rev-vdW-DF2 run on CH3C(CH)N/Cu(111) adsorption system finished: d(C_ads–Cu_surf), shortest = 1.98 Å, d(N_ads–Cu_surf), shortest = 1.92 Å, d(C–H) in the adsorbate = 1.10 Å, d_max(C-C) within the adsorbate = 1.51 Å, d(C–N) in the adsorbate = 1.36 Å